* gaseous CrO(NH2NH)(OH)Cl2: ωB97M-V//ωB97X-D3(BJ) (remark: spin-contaminated; hybrids probably favor this open-shell state too much) energy of the triplet relative to the singlet 2.8 kJ/mol